crystal & space group & case & method & remark & result \\
\hline
H₃O⁺-assisted Si–O bond cleavage by HF in the low-k organosilicate cluster model Si(CH₃)₂(OH)-OSiH₃ in aqueous solution & - & 3 further explicit waters, etchant at 1 mol/L, its parts already together, direct path with no adduct & r2SCAN-D4/SMD//B3LYP-D4 & this method missed its lab check & relative Gibbs energy of the TS at 25 °C (Si-F formation, Si-O cleavage and 2 H transfers, separated reactants = 0) 85.6 kJ mol⁻¹ \\
bare RuAl(110) surface & - & ordered monolayer of C6H6O (R-OH → RO* + ½ H2, R = phenyl), 3.99 molecules per nm², 2 per cell & BEEF-vdW on rev-vdW-DF2 geometries & not checked against measurements; r2SCAN+rVV10's magnetism here may be an artefact & average reaction energy per adsorbate (uncoated surface and gas as reference, negative = favourable) -0.71 eV; bare-substrate work function 4.92 eV \\
substitutional Sb at the Si site 3.3 Å below the Ni/Si-terminated NiSi(010) surface & - & axes b < a < c & BEEF-vdW on rescaled rev-vdW-DF2 geometries & the same calculation in rev-vdW-DF2 missed its lab check on pure metals & Sb-on-Si defect formation energy E_f (chemical potentials: gas-phase SbH₃ − 3/2 H₂ for Sb, elemental solid for Si) 0.11 eV; impurity segregation energy, E(this site) − E(same site type 5.0 Å deep) -0.10 eV \\
amorphous mixed oxide of indium, gallium and zinc in the atomic proportions 10:1:1 & - & In atom (bonded to 6 O; 3.47 Å from the defect) at an O vacancy with one H 3.6 Å away (charge -1; as H on metal; the missing O was bonded to 3 In and 1 Zn; the metals nearest to the vacant site are In at 1.7 Å, In at 2.0 Å, In at 2.3 Å, In at 3.5 Å and In at 3.9 Å) & LAK on r2SCAN geometries & such values missed their lab check, which had only other elements; a learned potential made the glass; it may ionize in a larger cell; metals trap two of the electrons, and in HSE06 such forms are almost never as stable as charge +1; the sign means little, as η is near 1 & ¹¹⁵In quadrupole coupling C_Q (eQV_zz/h) 230 MHz \\
AA-stacked bilayer 1T-CdBr₂ & - & sites lettered from the bottom, anions in capitals & HSE06 on r2SCAN+rVV10 geometries & not checked against measurements & calculated band gap 4.31 eV \\
bilayer of GaSe-type Ga2SSe (S-Ga-Ga-Se from the bottom) in AbbA BaaB stacking & - & sites lettered from the bottom, anions in capitals & rev-vdW-DF2 & not checked against measurements & VBM energy with the top-side vacuum level set to zero -5.652 eV; energy of the conduction band bottom with the top-side vacuum level set to zero -4.055 eV \\
tetragonal NbAs & I4₁md & freestanding 2.95-nm-thick (001)-oriented thin film, 20 atomic layers, unlike faces with the top one Nb-terminated, 300 K, current along the more conductive in-plane <100> axis, by projection on atomic spheres & r2SCAN & magnetic here, unlike the bulk, perhaps spuriously & fraction of the ballistic conductance carried by layer 19 from the top (Nb) 9.6 %; fraction of the ballistic conductance carried by layer 20 from the top (As) 8.8 % \\
InAlP₂, P-4m2 phase, with 6.25% of P replaced by C (1.4 × 10^21 cm^-3) & - & ordered alloy, periodic array of neutral dopants, at the undoped r2SCAN lattice, no spin-orbit coupling & r2SCAN & not checked against measurements & free-hole count per dopant 1 \\
otherwise bare (101̄0) surface of β-Si₃N₄ with 4.5 H adatoms per nm² & - & reaction H(g) → H(surface), 1.32 nm² cell & rev-vdW-DF2//r2SCAN+rVV10 & not checked against measurements; a rebuilt layer, which a real surface needn't reach & mean ΔE_rxn from zero up to this coverage -4.01 eV \\
4H-SiC & P63mc & Nb on Si's site, 4H polytype, quasi-cubic (k) Si site, charge -1, 2 unpaired electrons, no free-carrier scattering, 1e20 defects/cm³, averaged over directions & r2SCAN + T-matrix and Boltzmann transport & this method missed its lab check on dopants that give free carriers; the defect's scattering is probably a little low; leaves out scattering by the defect's spin or reorientation; rough, as its electronic state depends on the k-points & suppression of the phonon thermal conductivity at room temperature 62 %; thermal resistivity increment ΔW (300 K) 3.8 m K/kW \\
ordered Hf₀.₅Zr₀.₅O₂ & Pc & tantalum–yttrium defect pair (TaHf–YZr), polar orthorhombic phase, Hf and Zr in alternate (001) planes, charge +1, spin 1/2, about C1 symmetry, nucleus: Ta with 7 O at 1.92 to 2.26 Å, part of the defect, 4.84 Å from the atom with the most spin & HSE06 & transition-metal guests' couplings missed their lab check; a lower, rearranged state exists; the PAW potential made test molecules' isotropic parts too large; the isotropic part lacks core polarization; in a test radical the isotropic part was over 25% off the all-electron value & ¹⁸¹Ta isotropic hyperfine constant a 0.27 MHz \\
P-doped γ-InSe (space group R3m), 6.25% P on the Se sublattice, 1.1×10²¹ cm⁻³ & - & bulk layered crystal, periodic array of neutral dopants, site beside 3 In (in its layer's lower half, along z), at the undoped r2SCAN+rVV10 lattice, site symmetry 3m, no spin-orbit coupling & LAK on r2SCAN+rVV10 geometries & not checked against measurements; another form is close in energy, and other methods may prefer it & ΔE_VBM (doped minus undoped, host cores aligned) 0.232 eV; VBM spectral weight 93 %; P character at the top of the valence band 10 %; ΔEC on doping (host-core aligned) 0.099 eV; CBM spectral weight 95 %; P-projected weight of the conduction-band edge 1.5 % \\
initially bare Nb(110), after adsorbing 3.3 N per nm² & - & 0.92 nm² cell & r2SCAN+rVV10 & from a provisional projection & average N–Nb ICOHP of added N bonded to 5 Nb -3.77 eV; mean ICOBI per N–Nb bond, added N with 5 Nb neighbors 0.55 \\
InP & F4̄3m & ordered alloy with tin at a site fraction x = 1/8 on the indium sublattice, neutral In7SnP8 cell of symmetry F-43m, in tension along [111], other stresses relaxed & r2SCAN & - & In-P bond length (most elongated bond of this type) under a tensile strain of 0% 2.571 Å; In-P bond length (most elongated bond of this type) under a tensile strain of 1% 2.582 Å; In-P bond length (most elongated bond of this type) under a tensile strain of 2.5% 2.602 Å; In-P bond length (most elongated bond of this type) under a tensile strain of 5% 2.642 Å; In-P bond length (most elongated bond of this type) under a tensile strain of 7.5% 2.690 Å; In-P bond length (most elongated bond of this type) under a tensile strain of 10% 2.748 Å \\
rs-Al₀.₇₅Sc₀.₂₅N doped with 8.33 cation% Ti and 8.33 anion% C & - & stress-free, one quasi-random Al32Sc12Ti4C4N44 cell & HSE06 on r2SCAN+rVV10 geometries & not checked against measurements & VBM position with the wurtzite VBM as zero, anion-aligned 0.67 eV; CBO with respect to the wurtzite phase (anion-aligned, positive if higher than in wurtzite) -1.06 eV \\
2H-AlN & - & chromium on the aluminum site (CrAl), net spin 3 μB at charge 0 and 4 μB at charge -1 & HISS & from an extrapolated curve; such barriers missed their lab check, and real ones can be far lower & ΔEb for hole capture, q = -1 (classical, from potential energy curves along the configuration coordinate) 2.22 eV \\
non-crystalline Nb₂O₅ & - & reaction Nb-O + H2S → Nb-SH + H-O of one molecule with one Nb-O bond, at one 3.39 Å bond picked for a low transition state, with the attacked Nb bonded to 5 O, and the leaving O to 2 Nb at angles of 113° and 134° to the bond & r2SCAN+rVV10 & barely checked against measurements; a learned potential made the glass; other bonds change too; probably about 0.2 eV too low, to judge by coupled cluster on molecules; the search is unsure in glasses with a metal; the attacked bond doesn't fully break; a higher saddle may lie on the way & reaction barrier measured from the molecule's most stable state beside the bond 0.23 eV \\
gas-phase abstraction Ti(N(CH3)2)2Cl2 + CH3 → Ti(CH3NCH2)(N(CH3)2)Cl2 + CH4 & - & - & ωB97X-D3(BJ) & - & Hirshfeld charge q(Ti) in the first product 0.38 e; d(C–H) of the new bond in the second product 1.10 Å; second-product Mayer bond order for the newly created C–H bond 1.00; partial atomic charge of carbon in the second product (Hirshfeld method) -0.17 e \\
clean aluminum (111) surface & - & ordered monolayer of the amine C4H11N (R-NH2 → RNH2*, R = butyl), 4.15 molecules per nm², 2 per cell & optB88-vdW on rev-vdW-DF2 geometries & not checked against measurements; a thicker slab binds a little more weakly & average reaction energy per adsorbate (uncoated surface and gas as reference, negative = favourable) -1.01 eV \\
Ru2Al3 & I4/mmm & Ti migration by the vacancy mechanism, on Ru's site, paired with a vacancy of Ru & r2SCAN & not checked against measurements; a structure wasn't relaxed in its final electronic state & solute–vacancy binding energy (positive = attractive) 0.01 eV \\
aqueous etching of the Si–O linkage of the cluster Si(OH)₃-OC₂H₅, a model of deposited SiO₂, by HF & - & 3 further explicit waters, etchant at 1 mol/L, associative path & ωB97M-V/C-PCM//B3LYP-D4 & this method missed its lab check & activation free energy at 25 °C (largest rise from the reactants or any earlier minimum) 71.4 kJ mol⁻¹; base-10 logarithm of the per-bond Eyring rate in s⁻¹ at 25 °C and an etchant concentration of 1 mol L⁻¹ 0.3 \\
Ti-doped orthorhombic Pbcn Hf₀.₇₅Zr₀.₂₅O₂ with 3.12% of cation sites doped & - & stress-free, one quasi-random Hf23Zr8TiO64 cell & r2SCAN+rVV10 & not checked against measurements & min(apc, bpc, cpc) 4.914 Å; intermediate edge length of the pseudocubic cell 5.195 Å; longest pseudocubic lattice constant 5.699 Å \\
γ-InSe in space group R3m with P on 3.12% of its Se sites, N(P) = 5.3×10²⁰ cm⁻³ & - & bulk layered crystal, periodic array of neutral dopants, site beside 3 In (in its layer's lower half, along z), at the undoped r2SCAN+rVV10 lattice, site symmetry 3m, no spin-orbit coupling & HSE06 on r2SCAN+rVV10 geometries & not checked against measurements; another form is close in energy, and other methods may prefer it & root-mean-square matrix element for hole scattering by dopants, multiplied by the cell volume, at wavevector transfer 0.52 Å⁻¹ and 0.36 eV from the band edge 250 eV Å³ \\
pristine monoclinic HfO₂(001) & - & F atom (in C4F4; bonded to C; F-C 1.30 Å) of reacted hexafluorobutadiene (split into C4F4 (on Hf and O) and 2 × F (on Hf)), coverage 0.95 per nm² & r2SCAN on r2SCAN+rVV10 geometries & the surface is metastable, as it has a lower form; other products may be lower & initial-state Bader charge of F (no core hole) -0.63 e; Bader charge on F in the core-hole state, including the charge of the hole 0.07 e; core-hole-induced increase in the adsorbate's Bader electron count (overestimates CT) 0.36 \\
clean iridium (111) surface & - & ordered monolayer of the amine C4H11N (R-NH2 → RNH2*, R = butyl), 4.49 molecules per nm², 2 per cell & rev-vdW-DF2 & this kind of calculation missed its lab check & molecular layer thickness, taken as the vertical distance from the uncoated surface's top atom to the layer's top atom, H not counted 6.5 Å \\
cubic C & Fd3̄m & substitutional Al on the C site at the 30° Shockley partial dislocation, Burgers vector 1/6⟨112⟩, line along ⟨110⟩, glide plane (111), core structure: glide set, with its core atoms paired along the line, one defect per 10.1 Å of line & r2SCAN & - & nearest-neighbour distance of Al in the bulk, charge state -1 1.77 Å; q_Löwdin(Al), bulk, defect charge -1 1.05 e \\
amorphous mixed oxide of indium, gallium and zinc in the atomic proportions 1:3:6 & - & O atom (bonded to 1 Ga and 2 Zn; 3.01 Å from the defect) (the lower in coupling of 2 such) at an O vacancy holding one H (charge -1; as H on metal; the missing O was bonded to 1 Ga and 2 Zn; nearest metals Ga at 1.8 Å, Zn at 1.9 Å, Zn at 2.5 Å, Ga at 2.9 Å and Zn at 3.4 Å) & LAK on r2SCAN geometries & such values missed their lab check; a learned potential made the glass; it may ionize in a larger cell; metals trap two of the electrons, and in HSE06 such forms are almost never as stable as charge +1 & ¹⁷O quadrupolar coupling constant C_Q -3.65 MHz \\
a bilayer of GaSe-type In2SeTe (Te-In-In-Se from the bottom) on GaSe-type In2SeTe (Se-In-In-Te from the bottom) in AbbA BccB stacking & - & sites lettered from the bottom, anions in capitals & optB86b-vdW & not checked against measurements; sensitive to the choice of valence shells & interlayer gap Δz between the interfacial atomic planes 3.276 Å \\
cubic ordered Ga₀.₈₇₅Al₀.₁₂₅As & F4̄3m & potassium on the gallium site (KGa), an ordered alloy, on the 24g site with 4 As neighbours at a mean 2.46 Å & DD-RSH-CAM & - & shortest K–As separation, defect charge 0 2.84 Å; off-center distance of the K dopant, charge state 0 1.19 Å; shortest K–As separation, defect charge -1 2.84 Å; off-center distance of the K dopant, charge state -1 1.04 Å; shortest K–As separation, defect charge -2 2.85 Å; off-center distance of the K dopant, charge state -2 0.91 Å \\
zinc blende ZnS & F4̄3m & silicon in an interstitial position (Siᵢ) & r2SCAN & the spin is unsure; a lower state may be missing; the guest may have taken a host atom's site & number of unpaired electrons in the +4 charge state 0.0; number of unpaired electrons in the +2 charge state 0.0; number of unpaired electrons in the -2 charge state 0.0 \\
non-crystalline Ga-Zn oxide of metal composition Ga:Zn = 1:5 & - & O atom (bonded to 4 Zn at 1.91 to 2.12 Å), defect-free, quenched sample 4 & r2SCAN & such values missed their lab check; a learned potential made the glass; the sign means little, as η is near 1 & ¹⁷O quadrupolar coupling constant C_Q -1.56 MHz; η (EFG) 0.99 \\
zinc-blende GaAs & F-43m & O on As's site next to S on As's site, charge +1, spin 1/2, about Cs symmetry, nucleus: Ga with 2 As at 2.48 Å and 1 S at 2.50 Å, with the most spin & HSE06 & this charge is never the stable one; the isotropic part lacks core polarization & ⁶⁹Ga A-tensor eigenvalue of least magnitude 2526 MHz; ⁶⁹Ga A-tensor eigenvalue of intermediate magnitude 2526 MHz; ⁶⁹Ga A-tensor eigenvalue of largest magnitude 2753 MHz \\